DFT results

At the Boltzmann equation in r2SCAN+U, with Zr's mass set to 47.9 level, MnZrO3 (space group R3c, No. 161) (temperature: 300, mass of: Zr, mass: 47.9) (remark: without scattering by spins) shows a κ_lat,b(300 K) from r²SCAN+U BTE calculations with the mass of one atomic species changed of 6.77 W/m·K and a c-axis lattice thermal conductivity at 300 K from the Boltzmann transport equation in r2SCAN+U with the atomic mass of one element modified of 7.51 W/m·K.